First-principles data

HSE06 on r2SCAN geometries gives an In atom (bonded to 6 O; to 5 O without the defect; 2.72 Å from the defect) at interstitial H (charge +1; as a hydroxyl; nearest metals Zn at 2.4 Å, Zn at 2.4 Å, In at 2.7 Å, In at 2.7 Å and In at 2.7 Å) in underdense amorphous InGaZnO4 of density 5.24 g/cm³ (remark: such values missed their lab check, which had only other elements; a learned potential made the glass) a quadrupole coupling C_Q of ¹¹⁵In of 202 MHz.

PBE0-D3(BJ)//ωB97X-D3(BJ) predicts that the gas-phase dissociative electron attachment e⁻ + InMe3(OMe2) → InMe2(OMe2) + CH3⁻ (remark: not checked against measurements) has a thermochemical threshold energy at 0 K of 2.78 eV.

r2SCAN ΔSCF on r2SCAN+rVV10 geometries gives a C atom (bonded to 2 H, O and C; one of 4 alike) of intact adsorbed Hf(OEt)4 on α-cristobalite SiO2(101) with 4.9 single silanols per nm² (coverage 0.61 per nm²) (remark: not checked against measurements; at best metastable, as a reacted form is lower) a core-level C 1s binding-energy shift (relative to C bonded to 2 H, O and C in gaseous Hf(OEt)4) of -0.42 eV, an initial-state part of the C 1s shift (relative to C bonded to 2 H, O and C in gaseous Hf(OEt)4) of 0.36 eV and a final-state (screening) part of the C 1s shift (relative to C bonded to 2 H, O and C in gaseous Hf(OEt)4) of -0.78 eV.

r2SCAN+rVV10//rev-vdW-DF2 predicts that the reaction 3 Mo(C6H6)2(g) + SiH4(g) → Mo3Si(s) + 6 C6H6(g) + 2 H2(g) (remark: this method missed its lab check, putting depositions too far uphill) has an electronic reaction energy of -5.99 eV, a reaction free energy with each gas at 1 bar (200 °C) of -8.80 eV, a reaction free energy with each gas at 1 bar (300 °C) of -9.38 eV and a reaction free energy with each gas at 1 bar (400 °C) of -9.96 eV.

ωB97X-D3(BJ) predicts that oxygen atom transfer between Ni(PF3)3 and N2O to give NiO(PF3)3 and N2 in the gas phase has a Hirshfeld charge on the Ni in the first reactant of -0.19 e, a N-O distance (reacting bond in the second reactant) of 1.18 Å, a N-O Mayer bond order (reacting bond in the second reactant) of 1.74 and a Hirshfeld charge on the N at the reaction site in the second reactant of 0.22 e.

optB88-vdW//rev-vdW-DF2 gives the reaction Rh(acac)3(g) + 18 HCOOH(g) → Rh(s) + 33 CO(g) + 39/2 H2(g) + 9 H2O(g) (acac: acetylacetonate) (remark: this method missed its lab check, putting depositions too far uphill) an electronic reaction energy of 36.41 eV, a reaction free energy with each gas at 1 bar (200 °C) of 1.52 eV, a reaction free energy with each gas at 1 bar (300 °C) of -4.50 eV and a reaction free energy with each gas at 1 bar (400 °C) of -10.54 eV.

rev-vdW-DF2//r2SCAN+rVV10 gives the reaction Hf(NH3)* + 4 F* → HfF4(NH3)(g) at the added Hf atom (originally bonded to 6 F) on HfF4(100) with a single extra HfF4 formula unit (in-plane supercell area: 1.52 nm2) (remark: not checked against measurements) a desorption energy of the etch product of 1.87 eV.

scalar-relativistic r2SCAN gives an isolated Sr⁰–Ba⁰ atom pair (in the lowest electronic state located) an energy of the next electron configuration found above the lowest (0.35 Å apart) of 0.33 eV, an energy of the next electron configuration found above the lowest (0.6 Å apart) of 0.59 eV, an energy of the next electron configuration found above the lowest (0.7 Å apart) of 0.48 eV, an energy of the next electron configuration found above the lowest (0.9 Å apart) of 0.12 eV, an energy of the next electron configuration found above the lowest (1 Å apart) of 0.45 eV and an energy of the next electron configuration found above the lowest (1.1 Å apart) of 0.45 eV.

a collision-limit estimate on ωB97M(2)//PBE0-D3(BJ) predicts that the gas-phase reaction Al(NH2)(NMe2)2 → Al(NMe2)2 + NH2 (remark: not checked against measurements) has a log10 of an upper bound on the high-pressure rate constant in s⁻¹ (200 °C) of -31.1, a log10 of an upper bound on the high-pressure rate constant in s⁻¹ (300 °C) of -22.5 and a log10 of an upper bound on the high-pressure rate constant in s⁻¹ (400 °C) of -16.5.

r²SCAN predicts that an extra Na atom in amorphous Y2O3 (charge +1, mean over cells' lowest sites) (remark: this method missed its lab check; a learned potential made the glass) has a distance from Na to its nearest atom of 2.17 Å.

PBEsol gives S diffusion along the coincidence interface of Cu(111) with β-Si3N4(0001) (9:1 coincidence cell, rotation angle 0°, Si3N4 strained by -0.3% and -0.3%) (remark: the same calculation in r2SCAN missed its lab check; an idealized interface; may depend on the cell's width) a migration barrier of the S interstitial or interstitialcy (along [-101]) of 1.11 eV and a migration barrier of the S interstitial or interstitialcy (along [1-21]) of 1.11 eV.

scalar-relativistic ωB97M-V gives an isolated S⁰–Cs⁰ atom pair (lowest electronic state found, relative to the separated-atom limit) (remark: not checked against measurements) an interaction energy (0.25 Å apart) of 9119.4 eV, an interaction energy (0.3 Å apart) of 6065.6 eV, an interaction energy (0.35 Å apart) of 4095.9 eV, an interaction energy (0.4 Å apart) of 2872.4 eV, an interaction energy (0.45 Å apart) of 2089.8 eV and an interaction energy (0.5 Å apart) of 1569.8 eV.

r2SCAN ΔSCF on r2SCAN+rVV10 geometries predicts that a surface Hf atom (bonded to 6 O, and to N of the adsorbate; 1.8 Å below the adsorbate-free surface's top heavy atom; one of 2 alike) beside the adsorbed product of the step O-Hf(NEtMe)3* + O3 → O-Hf(NEtMe)2(NMeCHMe-OOOH)* (earlier: Hf(NEtMe)4 binds at O-H and loses NEtMe as HNEtMe) on hydroxylated (-111) face of monoclinic-phase HfO2 bearing 2.3 terminal and 2.3 bridging OH groups per square nanometer (at a coverage of 0.76/nm²) (remark: its lab check passed, but had no case like this; the product may have lower forms; less sure for a transition metal in a compound) has a core-level Hf 4f7/2 binding-energy shift (relative to the substrate's own line) of 0.03 eV, an initial-state part of the Hf 4f7/2 shift (relative to the substrate's own line) of 0.05 eV and a final-state (screening) part of the Hf 4f7/2 shift (relative to the substrate's own line) of -0.02 eV.

rev-vdW-DF2 predicts that NbCl5 on O-precovered Ru(0001) (quarter monolayer, hcp hollows, 2×2 periodicity) (0.99 intact molecules per nm²) (remark: not checked against measurements) has an adsorption energy (negative if bound) of -2.94 eV.

HSE06 ΔSCF on r2SCAN geometries gives an O atom (neighbours Ga at 1.86 Å (which has 4 O), In at 2.05 Å (5 O), In at 2.28 Å (6 O), In at 2.57 Å (6 O); 2.08 Å from the defect) at an O vacancy (charge +2; the missing O was bonded to 2 In and 1 Ga; nearest metals In at 2.0 Å, In at 2.2 Å, Ga at 2.3 Å, In at 3.6 Å and Zn at 3.8 Å) in amorphous In-Ga-Zn oxide (In:Ga:Zn = 10:1:1) (remark: not checked against measurements; a learned potential made the glass; includes a lasting rearrangement of the glass; without the cell's charged background, about 0.2 eV higher per unit of positive charge) a core-level O 1s binding-energy shift (relative to its element's mean in the defect-free film) of 0.62 eV.

r2SCAN+rVV10 predicts that the reaction [C4H4N]* + Mo(CO)6 → [C4H4N]Mo(CO)5* + CO at a full inhibitor layer of pyrrole (bound by pyrrole → C4H4N* + ½ H2; 4.7 per nm²), less one molecule per cell, on clean (110) surface of tungsten (1.48 nm² periodic slab model) (remark: not checked against measurements; from a constrained structure, not a true saddle) has a transition-state energy (relative to the separated reactants) of 2.61 eV and an activation barrier (from the adsorbed state) of 3.55 eV.

ωB97X-D3(BJ) gives gaseous TiOF⁻ (triplet, anion of: fluorooxotitanium) (remark: a ground state's spin is unsure) a Ti-O distance of 1.660 Å, a Ti-F distance of 1.900 Å and a F-Ti-O angle of 126 degrees.

B2GP-PLYP-D3(BJ)//ωB97X-D3(BJ) gives the gas-phase dissociation Sn(SiH3)3 → Sn(SiH3)2 + SiH3 (remark: not checked against measurements) a bond dissociation energy at 0 K of 1.98 eV.

r2SCAN+rVV10//rev-vdW-DF2 predicts that the reaction Al(CH3)2(Cp)* → Al(CH3)2* + (Cp)* on Al/Ni-terminated NiAl(110) (remark: the same calculation in rev-vdW-DF2 missed its lab check; no saddle was found on the path) has an energy of the proposed path's top above the adsorbed reactant of 0.10 eV and an energy of the proposed path's top relative to the gas-phase reactant of -1.54 eV.

r2SCAN-D4/SMD//B3LYP-D4 gives the attack of aqueous HF on Ge(SiH3)F2–H (molecular model of SiGe) with Ge–H bond rupture (3 additional explicit H₂O, etchant at 1 mol L⁻¹, associative reaction path) (remark: this method missed its lab check; ωB97M-V's barriers for Ge and SiGe are far above those from measured etch rates) a Gibbs energy barrier at 25 °C (largest rise from the reactants or any minimum reached first) of 93.5 kJ/mol and a log10 of the Eyring rate per bond in s⁻¹ (25 °C, 1 mol/L of etchant) of -3.6.

CCSD(T)//ωB97X-D3(BJ) gives the ligand redistribution TiCl4(g) + SiH(CH3)3(g) → TiHCl3(g) + SiCl(CH3)3(g) (remark: not checked against measurements) a reaction enthalpy at 298 K of 60.5 kJ/mol.

ωB97M-V//r2SCAN+rVV10 predicts that the reaction C2H5O* → C2H4 + O* + H* at a full inhibitor layer of ethanol (bound by EtOH + OH* → C2H5O* + H2O; 4.5 per nm²) on hydroxylated monoclinic ZrO2(-111) with 4.5 bridging OH nm⁻² (1.33 nm² periodic slab model) (remark: r2SCAN+rVV10 missed its lab check on layers' densities and losses) has an activation barrier of 1.76 eV, a reaction energy (to the adsorbed products) of 0.89 eV, a reaction energy (to the separated products) of 1.32 eV and a desorption energy of the gaseous product of 0.43 eV.

r2SCAN-D4/SMD//B3LYP-D4 gives the aqueous cleavage of the Si-N bond of Si(NH2)2F-NHSiH3 (a cluster model of silicon nitride) by water (helped by HF) (3 further explicit waters, etchant at 1 mol/L, associative path) (remark: this method missed its lab check) a Gibbs energy of the reactant complex relative to the separated reactants (25 °C) of 10.9 kJ/mol, a Gibbs energy of the first transition state relative to the separated reactants (Si-O forms, 25 °C) of 25.4 kJ/mol, a Gibbs energy of the first intermediate relative to the separated reactants (adduct, 25 °C) of -10.4 kJ/mol, a Gibbs energy of the second transition state relative to the separated reactants (3 H transfers, 25 °C) of 9.7 kJ/mol, a Gibbs energy of the second intermediate relative to the separated reactants (adduct, 25 °C) of -26.1 kJ/mol and a Gibbs energy of the third transition state relative to the separated reactants (2 H transfers, 25 °C) of -26.4 kJ/mol.

transition-state theory with Eckart tunneling on ωB97M-V//ωB97X-D3(BJ) gives the exchange reaction TiI4(g) + Al(N(CH3)2)3(g) → Ti(N(CH3)2)I3(g) + Al(N(CH3)2)2I(g) (remark: not checked against measurements; part of the path wasn't followed, so the barrier may be higher; overstated, as the saddle lies below the reactants) a log10 of the reaction probability per collision (100 °C, high-pressure limit) of -3.9, a log10 of the reaction probability per collision (200 °C, high-pressure limit) of -4.4, a log10 of the reaction probability per collision (300 °C, high-pressure limit) of -4.7 and a log10 of the reaction probability per collision (400 °C, high-pressure limit) of -4.9.

optB88-vdW//rev-vdW-DF2 predicts that the reaction COOH* → CO* + OH* on Al-terminated θ-CuAl2(001) (remark: not checked against measurements) has a reaction energy (each species adsorbed separately) of -0.79 eV.

transition-state theory on RPBE//r2SCAN+rVV10 predicts that the reaction SiHCl3(g) → SiHCl2* + Cl* (dissociative adsorption; SiHCl2 goes to the C atom and Cl to the Si atom) at the two atoms of one dimer (bare Si and bare C) on otherwise H-covered Si(001) with a (2×1) reconstruction (2.36 nm² simulation cell) (remark: r2SCAN+rVV10 missed its lab check on barriers) has a log10 of the rate of crossing the barrier in s⁻¹ (from the gas at 1 Torr, per free site, 400 °C) of -4.2, a log10 of the rate of crossing the barrier in s⁻¹ (from the gas at 1 Torr, per free site, 600 °C) of -2.8, a log10 of the rate of crossing the barrier in s⁻¹ (from the gas at 1 Torr, per free site, 800 °C) of -2.0 and a log10 of the rate of crossing the barrier in s⁻¹ (from the gas at 1 Torr, per free site, 1000 °C) of -1.4.

optB88-vdW//rev-vdW-DF2 predicts that the reaction HF* → F* + H* on Si-terminated NbSi2(10-12) (remark: not checked against measurements) has a reaction energy (each species adsorbed separately) of -1.53 eV.

rev-vdW-DF2 predicts that an adsorbed layer of NH3 on Si-terminated TaSi2(10-12) (periodic surface cell of 1.53 square nanometres) has a work function (4.6 per nm²) of 2.62 eV, a mean Bader charge per adsorbate (4.6 per nm²) of -0.05 e, a work function (5.2 per nm²) of 2.33 eV and a mean Bader charge per adsorbate (5.2 per nm²) of -0.07 e.

ωB97M-V/SMD//B3LYP-D4 with 12 explicit outer waters gives [Co(H2O)6]²⁺ + C6H5O3⁻ = [Co(C6H5O3)(H2O)4]⁺ + 2 H2O (aqueous) (ligand, in any protonation state: maltolate) (remark: this method missed its lab check; the method's mean absolute error on like measurements is 1.8 log units) a log10 of the binding constant at 25 °C of 8.4 and a standard Gibbs energy of reaction at 25 °C of -47.8 kJ/mol.

B2GP-PLYP-D3(BJ)//ωB97X-D3(BJ) predicts that gaseous WO(NMe2)2 (name: bis(dimethylamido)oxotungsten) (remark: not checked against measurements) has a vertical ionization energy of 6.32 eV, an adiabatic ionization energy of 6.29 eV, an adiabatic electron affinity of 0.17 eV and an anion vertical detachment energy of 1.05 eV.

CCSD(T)//ωB97X-D3(BJ) gives the gas-phase dissociative electron attachment e⁻ + V(O)Me → VMe + O⁻ (remark: not checked against measurements; some of this molecule's thresholds have a large triples correction) a thermochemical threshold energy at 0 K of 5.34 eV.

harmonic transition-state theory on RPBE//rev-vdW-DF2 gives the surface reaction AlH2(N(CH3)3)(ads) → AlH2(ads) + N(CH3)3(ads) on Co(0001) (remark: only an estimate, as no saddle converged; a reactant or product has no intact minimum; further bonds break past the saddle) a log10 of the forward rate constant in s⁻¹ (200 °C) of -4.4, a log10 of the forward rate constant in s⁻¹ (300 °C) of -1.3 and a log10 of the forward rate constant in s⁻¹ (400 °C) of 0.8.